First-principles data

| Formula | Symmetry | System | Method | Remark | Substitution energy E_sub [eV] |
|---|---|---|---|---|---|
| SbSI | No. 62 | bromine at the iodine position, 1 in 8 | PET-OMat-S+D3(BJ) (machine-learned potential) | - | -0.29 |
| AlN | Fm-3m | Se substituting for N, 1 in 16 | SevenNet-l3i5 (machine-learned potential) | - | 7.42 |
| PdAu | No. 129 | gallium at the palladium position, 1 in 16 | PET-MAD-S 1.6 (machine-learned potential) | - | -1.69 |
| Sn3GeO8 | Immm | Sb substituting for Sn (site 2 of 2), 1 in 6 | r2SCAN+rVV10 | doubtful: it includes the strain energy of another functional's geometry | 2.02 |
| PtPd2 | No. 164 | ruthenium at the palladium position (next to 12 Pd), 1 in 16 | r2SCAN+rVV10 | doubtful: it includes the strain energy of another functional's geometry | 0.65 |
| rhombohedral alite (Ca3SiO5) | - | arsenic at the oxygen position (site 1 of 9), 1 in 15 | r2SCAN | doubtful: it includes the strain energy of another functional's geometry | 7.60 |
| rock-salt ZrC | - | bismuth at the zirconium position, 1 in 16 | r2SCAN | - | 7.82 |
| Ga2ScN3 | P63mc | Si substituting for N (next to 3 Ga and 1 Sc), 1 in 24 | r2SCAN | - | 4.35 |
| Ga5AlP4As2 | P3m1 | Hg substituting for Ga (site 3 of 5), 1 in 15 | PBE | doubtful | 1.42 |
| SiSn | No. 1 | phosphorus at the silicon position (site 4 of 4), 1 in 16 | PET-MAD-S 1.6 (machine-learned potential) | - | 0.00 |
| HfSiO4 | Cmmm | Ga substituting for Si, 1 in 4 | MACE-MPA-0 (machine-learned potential) | - | 2.79 |
| Ag3Al4 | I4/mmm | Cu substituting for Ag (next to 12 Ag), 1 in 15 | r2SCAN+D3(BJ)-ATM | doubtful: it includes the strain energy of another functional's geometry | 0.42 |